First-principles data

## VBSeS₃ (space group C2/m, no. 12)
r²SCAN+rVV10 results
ρ_calc: 3.45 g/cm³
energy above the convex hull of competing phases: 60 meV atom⁻¹
cohesive energy: 4.52 eV per atom
total density of states (TDOS) at EF: 0.23 per eV per atom

## InWN₃ (space group R3̄m, no. 166)
r2SCAN meta-GGA results
ρ_calc: 6.18 g/cm³
energy above the convex hull of competing phases: 129 meV atom⁻¹

## Zr₂TiO₆ (space group Fddd, no. 70)
r2SCAN meta-GGA results
ρ_calc: 4.51 g/cm³
energy above the convex hull of competing phases: 60 meV atom⁻¹
cohesive energy: 7.22 eV per atom

## rock-salt NbC
r2SCAN meta-GGA results
ρ_calc: 7.74 g/cm³
cohesive energy: 7.66 eV per atom
total density of states (TDOS) at EF: 0.35 per eV per atom
lab value: density = 7.78 g/cm³ (theoretical density), cohesive energy = 8.17 eV per atom (cubic, atomization energy from thermochemical data at 298 K)

## ZrIrS₄ (space group Pm, no. 6)
r²SCAN+rVV10 results
ρ_calc: 5.86 g/cm³
cohesive energy: 5.32 eV per atom
total density of states (TDOS) at EF: 0.602 per eV per atom

## Ca₂Lu₃Co₅C₅ (space group P4₂, no. 77)
r2SCAN meta-GGA results
ρ_calc: 7.16 g/cm³
energy above the convex hull of competing phases: 101 meV atom⁻¹
cohesive energy: 5.46 eV per atom
total density of states (TDOS) at EF: 0.54 per eV per atom

## Ta3N5 (space group C2/m), no spin
r2SCAN meta-GGA results
ρ_calc: 9.89 g/cm³
cohesive energy: 7.17 eV per atom
lab value: Ta3N5 (Ti3O5 type, C2/m): density = 10.04 g/cm³ (calculated from lattice constants, electron diffraction)

## LaYGa₂O₆ (space group I4̄, no. 82)
r2SCAN meta-GGA results
ρ_calc: 5.91 g/cm³
energy above the convex hull of competing phases: 14 meV atom⁻¹
cohesive energy: 6.07 eV per atom

## Rb₃SeS₂ (space group Pbam, no. 55)
r²SCAN+rVV10 results
ρ_calc: 3.71 g/cm³
energy above the convex hull of competing phases: 2 meV atom⁻¹
cohesive energy: 3.00 eV per atom

## RuSb (space group Pnma, no. 62), without spin polarization
r²SCAN+rVV10 results
ρ_calc: 10.11 g/cm³
cohesive energy: 4.90 eV per atom
total density of states (TDOS) at EF: 0.931 per eV per atom

## ScNbSe4 (space group P1)
r²SCAN+rVV10 results
ρ_calc: 5.16 g/cm³
energy above the convex hull of competing phases: 55 meV atom⁻¹
cohesive energy: 4.92 eV per atom
total density of states (TDOS) at EF: 0.14 per eV per atom

## Sc₂HfN (space group C2/m, no. 12)
r2SCAN meta-GGA results
ρ_calc: 6.56 g/cm³
energy above the convex hull of competing phases: 155 meV atom⁻¹
cohesive energy: 5.75 eV per atom
total density of states (TDOS) at EF: 0.87 per eV per atom

## CaFe₂As₂ (space group I4/mmm, no. 139)
r2SCAN meta-GGA results
ρ_calc: 5.39 g/cm³
cohesive energy: 4.01 eV per atom
total density of states (TDOS) at EF: 0.109 per eV per atom

## CaYCuO3 (space group P21/c)
r2SCAN meta-GGA results
ρ_calc: 4.47 g/cm³
cohesive energy: 5.89 eV per atom

## MgV₂Se₃ (space group P6̄m2, no. 187)
r²SCAN+rVV10 results
ρ_calc: 5.30 g/cm³
energy above the convex hull of competing phases: 18 meV atom⁻¹
cohesive energy: 4.48 eV per atom

## epsilon-FeO(OH) (space group Pmn2₁, no. 31)
r²SCAN+U+rVV10 results
ρ_calc: 4.48 g/cm³
lab value: FeO(OH) (phase not stated): density = 4.26 g/cm³